DFT results

r2SCAN run on Ti6ON5 (C2/m, No. 12) finished: imaginary part of the dielectric constant due to interband transitions at 3 eV = 2.7, imaginary part of the dielectric constant due to interband transitions at 5 eV = 4.6
r2SCAN run on Ni8Au (I4/mmm) finished: local magnetic moment on Au = 0.06 μB
r2SCAN run on Ba2NiRhIn4 (Amm2, No. 38) finished: imaginary part of the dielectric constant due to interband transitions at 0.5 eV = 60, imaginary part of the dielectric constant due to interband transitions at 0.75 eV = 38, imaginary part of the dielectric constant due to interband transitions at 1 eV = 36, imaginary part of the dielectric constant due to interband transitions at 1.25 eV = 22, imaginary part of the dielectric constant due to interband transitions at 1.5 eV = 17, imaginary part of the dielectric constant due to interband transitions at 2 eV = 12
r2SCAN run on Ti2FeGa (P4/mmm, No. 123) finished: volume = 14.6 A^3/atom